At the GGA-PBEsol level, a substitutional Bi impurity at the Ge site in Si4GeC3 (space group Cmm2) (biaxially strained by -3% in the ordered crystal's own (110) plane, 1 out of 4) (remark: doubtful) shows a density of electronic states g(E) within roughly 0.4 eV on either side of the Fermi level of 0.126 states/eV per atom.

At the GGA-PBEsol level, the TiSi (010) surface (space group Cmmm) (film thickness 4.1 Å) shows a nearest-neighbor distance averaged over all atoms of 2.605 angstrom, a separation of the film's two opposite outermost atomic planes of 2.077 angstrom and a shortest interatomic contact of 2.585 angstrom.